Calculated properties

Crystal  Symmetry  Theory  Volume [Å³ per atom]
lead nickel vanadate  I4<sub>1</sub>cd  r2SCAN+U  12.1
ZnZr6N3  P21/m  DFT-r2SCAN  16.0
La2SiO5  P21/c  r2SCAN+rVV10  14.4
Pr<sub>4</sub>Pt<sub>3</sub>Te  Cmcm  DFT-r2SCAN  26.8